| Crystal | Space group | Case | Functional | Cleavage energy [J/m²] |
|---|---|---|---|---|
| ordered InTe0.5Se0.5 | R3m, No. 160 | sheet, N = 3 layers | MACE-MPA-0+D3(BJ) (machine-learned potential) | 0.3 |